Calculated properties

Formula & Space group & System & Method & Remark & Result \\
\hline
m-hafnium oxide & - & tantalum–magnesium defect pair (TaHf–MgHf), charge -1, atom: Ta with 7 O at 1.90 to 2.24 Å, part of the defect & PBEsol ΔSCF on r²SCAN geometries & such values missed their lab check, which had only other elements; the frozen core may make Ta's shifts 10 to 20% too large & core-level Ta 4f binding-energy shift (relative to Ta on Hf's site at charge +1) -0.57 eV \\
Ni(iPr-AMD)2/Al(C$_2$H$_5$)$_3$ thermal ALD of Ni$_2$Al$_3$ on Al-terminated Ni$_2$Al$_3$(10$\bar{1}$1) & - & doses: 10 Pa for 2 s then 100 Pa for 10 s, with 5 s purges, iPr-amd: N,N'-diisopropylacetamidinate & a mean-field microkinetic model on optB88-vdW//rev-vdW-DF2 (worse than guessing on published processes) & this model missed its lab check; the precursor already loosens a ligand as it lands; the model has no sink for the precursor's carbon, so any that stays limits growth; saturation is unsure, as dense layers rebuild the surface; growth, with solid C favoured; the co-reactant alone keeps depositing its own metal; not yet steady & net Al growth per cycle (300 °C) 0.71 atoms/nm²; net Ni growth per cycle (300 °C) 0.48 atoms/nm² \\
gaseous BCl(NEtMe) & - & name: chloro(ethylmethylamido)boron & binary-encounter-Bethe (BEB) theory on G0W0 levels//ωB97X-D3(BJ) & not checked against measurements & electron-impact ionization rate coefficient (Maxwellian electrons, kT = 2 eV) 4.7e-16 m³/s; electron-impact ionization rate coefficient (Maxwellian electrons, kT = 3 eV) 3.4e-15 m³/s; electron-impact ionization rate coefficient (Maxwellian electrons, kT = 5 eV) 2.2e-14 m³/s; electron-impact ionization rate coefficient (Maxwellian electrons, kT = 10 eV) 1.1e-13 m³/s \\
CdTe & F-43m & in tension along [210], other stresses relaxed & DFT-r2SCAN & - & Young's modulus (at small strain) 32 GPa \\